First-principles data

formula, space group, case, theory, result
Ba2ZnAsBi, P21/m, "biaxial ε∥ = -1%, (010) plane", hybrid DFT (HSE06), longest distance from Bi to its first shell of neighbours 2.798 Å; strain normal to the (010) plane 0.496 %
demicheleite-(Br) (BiSBr), Pnma, +1.2% biaxial strain in the (010) plane, r2SCAN+D3(BJ), longest distance from Bi to its first shell of neighbours 3.028 Å; strain normal to the (010) plane -0.556 %
Cs2AuBi, Cmcm, "biaxial ε∥ = -3%, (100) plane", hybrid DFT (HSE06), longest distance from Bi to its first shell of neighbours 2.734 Å; strain normal to the (100) plane 1.731 %
BaSrBi4O12, C2/m, "biaxial ε∥ = -1.6%, (001) plane", DFT (r2SCAN), longest distance from Bi to its first shell of neighbours 2.128 Å; strain normal to the (001) plane 1.742 %